Computed values

formula; system; functional; remark; result
the reaction Al(N(CH3)2)(EtCp)* → Al(N(CH3)2)* + (EtCp)* on Al/Ni-terminated NiAl(110); -; harmonic transition-state theory on RPBE//rev-vdW-DF2; no saddle, as the path falls straight to the products; "log10(k_f/s⁻¹) at 200 °C 0.2; log10(k_f/s⁻¹) at 300 °C 2.5; log10(k_f/s⁻¹) at 400 °C 4.1; log10(k_rev/s⁻¹) at 300 °C, per site at unit coverages 6.8"
SiF₂I(ads) → SiFI(ads) + F(ads) on NiSi(010) (Ni/Si termination, b < a < c); -; harmonic transition-state theory on RPBE//rev-vdW-DF2; -; "log10(k_f/s⁻¹) at 200 °C 7.2; log10(k_f/s⁻¹) at 300 °C 8.2; log10(k_f/s⁻¹) at 400 °C 8.8; log10(k_rev/s⁻¹) at 300 °C, per site at unit coverages 3.3"
decomposition of surface-bound BH₃ to surface-bound BH₂ and hydrogen adatom on Rh(211); -; harmonic transition-state theory on r2SCAN+rVV10//rev-vdW-DF2; "the same calculation in rev-vdW-DF2 missed its lab check on barriers; the slab's lower magnetic state isn't used"; "log10(k_f/s⁻¹) at 200 °C 11.7; log10(k_f/s⁻¹) at 300 °C 12.1; log10(k_f/s⁻¹) at 400 °C 12.4; log10(k_rev/s⁻¹) at 300 °C, per site at unit coverages 6.6; reactive sticking coefficient at 300 °C (log10) 0.0"
reaction C2* → 2 C* on Si-terminated TiSi(210) (axes b < c < a); -; harmonic transition-state theory on rev-vdW-DF2; "this method missed its lab check on barriers; the surface itself rearranges; only an estimate, as no saddle converged"; "log10(k_f/s⁻¹) at 200 °C -2.5; log10(k_f/s⁻¹) at 300 °C 0.3; log10(k_f/s⁻¹) at 400 °C 2.2; log10(k_rev/s⁻¹) at 300 °C, per site at unit coverages 7.3"
CH₃N(C)CH₂CN(CH)CH₃* → CH₃N(C)CH₂CNCH₃* + CH* on Ni(111); -; harmonic transition-state theory on rev-vdW-DF2; this method missed its lab check on barriers; "log10(k_f/s⁻¹) at 200 °C 8.1; log10(k_f/s⁻¹) at 300 °C 8.9; log10(k_f/s⁻¹) at 400 °C 9.5; log10(k_rev/s⁻¹) at 300 °C, per site at unit coverages 1.2"
decomposition of surface-bound CH₂CHCHCHO to surface-bound CH₂CHCHCO and hydrogen adatom on Ir(211); -; harmonic transition-state theory on rev-vdW-DF2; this method missed its lab check on barriers; "log10(k_f/s⁻¹) at 200 °C 6.0; log10(k_f/s⁻¹) at 300 °C 7.2; log10(k_f/s⁻¹) at 400 °C 8.1; log10(k_rev/s⁻¹) at 300 °C, per site at unit coverages 5.6"
reaction Ru(Me-amd)* → Ru* + Me-amd* on Ru(10-11); Me-amd: N,N'-dimethylacetamidinate; harmonic transition-state theory on optB88-vdW//rev-vdW-DF2; the same calculation in rev-vdW-DF2 missed its lab check on barriers; "log10(k_f/s⁻¹) at 200 °C 10.3; log10(k_f/s⁻¹) at 300 °C 11.0; log10(k_f/s⁻¹) at 400 °C 11.4; log10(k_rev/s⁻¹) at 300 °C, per site at unit coverages 7.7"
decomposition of surface-bound MoO₂F to surface-bound MoOF and oxygen adatom on Mo(110); -; harmonic transition-state theory on RPBE//rev-vdW-DF2; -; "log10(k_f/s⁻¹) at 200 °C 10.5; log10(k_f/s⁻¹) at 300 °C 10.9; log10(k_f/s⁻¹) at 400 °C 11.1; log10(k_rev/s⁻¹) at 300 °C, per site at unit coverages 6.9"